Simulation summary

With PBEsol, we obtain for Ga<sub>2</sub>Ru<sub>2</sub>Sc [P4/mbm] a density of states N(E) averaged over approximately E<sub>F</sub> ± 0.2 eV of 0.371 states/eV per atom.
With TM, we obtain for the (001) facet of Pd<sub>4</sub>As [P-42<sub>1</sub>c] (t<sub>film</sub> = 11.3 Å) a density of states N(E) averaged over approximately E<sub>F</sub> ± 0.2 eV of 0.643 states/eV per atom.
Calculations on CuRhTi [I4mm] with r2SCAN yield a density of states N(E) averaged over approximately E<sub>F</sub> ± 0.2 eV of 0.395 states/eV per atom and an average Fermi velocity of 3.165 10⁵ m/s.
Calculations on the (100) surface of Ta4Nb5 [I4/mmm] (19.7 Å film) with HSE06 yield a density of states N(E) averaged over approximately E<sub>F</sub> ± 0.2 eV of 0.846 states/eV per atom.
Calculations on Ru<sub>2</sub>USi<sub>2</sub> [I4/mmm] with PBEsol (remark: not the ground state) yield a density of states N(E) averaged over approximately E<sub>F</sub> ± 0.2 eV of 1.180 states/eV per atom, a spin polarisation of the electronic states near the Fermi level of 52.07 % and a largest on-site spin moment of 1.531 μB. Experimentally, Ru2USi2 (I4/mmm) has an ordered moment of 0.03 μB (for U, low temperature ordered moment).
With BEEF-vdW, we obtain for the (100) facet of Ni<sub>3</sub>Mn [I4/mmm] (t<sub>film</sub> = 5.2 Å) (remark: not the ground state) a density of states N(E) averaged over approximately E<sub>F</sub> ± 0.2 eV of 1.261 states/eV per atom, a spin polarisation of the electronic states near the Fermi level of -40.08 % and a largest on-site spin moment of 3.769 μB.
With SCAN+rVV10, we obtain for a slab cut parallel to the (110) plane of AlMg<sub>2</sub>Ca<sub>3</sub> (approx. thickness 11 Å, La instead of the outermost Ca) a density of states N(E) averaged over approximately E<sub>F</sub> ± 0.2 eV of 0.829 states/eV per atom.
With HSE06, we obtain for the (101) surface of Hf3Zn2 [P4/mmm] (9.5 Å film) a density of states N(E) averaged over approximately E<sub>F</sub> ± 0.2 eV of 0.600 states/eV per atom.
Calculations on a slab cut parallel to the (10-11) plane of aluminium diboride (slab thickness of about 10 Å) with HSE06 yield a density of states N(E) averaged over approximately E<sub>F</sub> ± 0.2 eV of 0.073 states/eV per atom.
With HISS, we obtain for the (10-10) facet of RhMn<sub>5</sub> [P-62m] (t<sub>film</sub> = 15.1 Å) a density of states N(E) averaged over approximately E<sub>F</sub> ± 0.2 eV of 0.488 states/eV per atom.
With GAM, we obtain for the (110) facet of GaBa<sub>5</sub> [P4/mmm] (t<sub>film</sub> = 11.7 Å) a density of states N(E) averaged over approximately E<sub>F</sub> ± 0.2 eV of 1.537 states/eV per atom.
With HSE06, we obtain for the (110) facet of ZnCoIr<sub>2</sub> [P4mm] (t<sub>film</sub> = 7.6 Å) a density of states N(E) averaged over approximately E<sub>F</sub> ± 0.2 eV of 0.471 states/eV per atom, a spin polarisation of the electronic states near the Fermi level of 2.11 % and a largest on-site spin moment of 2.104 μB.
With r²SCAN+D3(BJ), we obtain for the (10-11) facet of SnCu<sub>2</sub>P<sub>2</sub> [P-3m1] (t<sub>film</sub> = 5.9 Å) a density of states N(E) averaged over approximately E<sub>F</sub> ± 0.2 eV of 0.509 states/eV per atom.
Calculations on the (100) surface of CaNi2SiAs [I4mm] (4.0 Å film) with r²SCAN-L yield a density of states N(E) averaged over approximately E<sub>F</sub> ± 0.2 eV of 0.713 states/eV per atom.
With PBEsol, we obtain for Al<sub>2</sub>Cu<sub>2</sub>Co [I4mm] a density of states N(E) averaged over approximately E<sub>F</sub> ± 0.2 eV of 0.436 states/eV per atom, a spin polarisation of the electronic states near the Fermi level of 10.88 % and a largest on-site spin moment of 0.382 μB.
Calculations on Sn<sub>2</sub>PdPt<sub>3</sub>La<sub>2</sub> [P3m1] with rMS-RPBEl yield a density of states N(E) averaged over approximately E<sub>F</sub> ± 0.2 eV of 0.540 states/eV per atom.
Calculations on GaAg<sub>3</sub>Pd<sub>4</sub> [I4/mmm] with r2SCAN yield a density of states N(E) averaged over approximately E<sub>F</sub> ± 0.2 eV of 0.237 states/eV per atom.
With r2SCAN, we obtain for the (100) facet of NiSr<sub>2</sub>H<sub>5</sub> [I4mm] (t<sub>film</sub> = 7.8 Å) a density of states N(E) averaged over approximately E<sub>F</sub> ± 0.2 eV of 0.305 states/eV per atom.
Calculations on the (010) facet of ordered BaSn<sub>0.5</sub>Ge<sub>0.5</sub> [Amm2] (t<sub>film</sub> = 10.3 Å) with LDA yield a density of states N(E) averaged over approximately E<sub>F</sub> ± 0.2 eV of 0.717 states/eV per atom.
Calculations on the (100) facet of Zn<sub>3</sub>Ni<sub>4</sub>Ge [I4/mmm] (t<sub>film</sub> = 7.7 Å) with HSE06 yield a density of states N(E) averaged over approximately E<sub>F</sub> ± 0.2 eV of 0.371 states/eV per atom.
Calculations on the (101) surface of Y4Sc3 [I4/mmm] (3.4 Å film) with PBEsol yield a density of states N(E) averaged over approximately E<sub>F</sub> ± 0.2 eV of 3.432 states/eV per atom.
With r2SCAN, we obtain for the (001) facet of columbium [Cccm] (t<sub>film</sub> = 21.6 Å) a density of states N(E) averaged over approximately E<sub>F</sub> ± 0.2 eV of 1.083 states/eV per atom.
With N12, we obtain for scandium sesquitelluride [C2/c] a density of states N(E) averaged over approximately E<sub>F</sub> ± 0.2 eV of 0.055 states/eV per atom.
With r2SCAN, we obtain for the (001) facet of Ir<sub>5</sub>Sc<sub>6</sub>Mg [Immm] (t<sub>film</sub> = 20.6 Å) a density of states N(E) averaged over approximately E<sub>F</sub> ± 0.2 eV of 0.521 states/eV per atom.
With SOGGA, we obtain for the (110) surface of TiCo2Al2 [I4mm] (11.9 Å film) a density of states N(E) averaged over approximately E<sub>F</sub> ± 0.2 eV of 0.799 states/eV per atom.
Calculations on the (001) facet of vanadium tetraphosphide [C2/c] (t<sub>film</sub> = 8.1 Å) with MS1 yield a density of states N(E) averaged over approximately E<sub>F</sub> ± 0.2 eV of 0.521 states/eV per atom.
Calculations on AgPd<sub>2</sub>Sc<sub>2</sub> [P4/mbm] with SOGGA (remark: doubtful) yield a density of states N(E) averaged over approximately E<sub>F</sub> ± 0.2 eV of 0.858 states/eV per atom.
Calculations on the (100) facet of Rh<sub>2</sub>KP<sub>2</sub> [I4/mmm] (t<sub>film</sub> = 5.8 Å) with r²SCAN+D3(BJ)-ATM yield a density of states N(E) averaged over approximately E<sub>F</sub> ± 0.2 eV of 0.673 states/eV per atom.
Calculations on the (11-20) facet of InAg<sub>3</sub>Au [R3m] (t<sub>film</sub> = 10.4 Å) with HSE06 yield a density of states N(E) averaged over approximately E<sub>F</sub> ± 0.2 eV of 0.312 states/eV per atom.
Calculations on the (110) facet of CuAg [P4/mmm] (t<sub>film</sub> = 8.2 Å) with HSE06 (remark: doubtful) yield a density of states N(E) averaged over approximately E<sub>F</sub> ± 0.2 eV of 0.274 states/eV per atom.
Calculations on the (10-10) facet of Sn<sub>2</sub>Al<sub>3</sub>RuY<sub>3</sub> [P-62m] (t<sub>film</sub> = 6.2 Å) with HSE03 yield a density of states N(E) averaged over approximately E<sub>F</sub> ± 0.2 eV of 0.682 states/eV per atom.
With HSEsol, we obtain for the (100) facet of SnCo<sub>2</sub>Zr<sub>2</sub> [P4/mbm] (t<sub>film</sub> = 14.2 Å) a density of states N(E) averaged over approximately E<sub>F</sub> ± 0.2 eV of 0.478 states/eV per atom.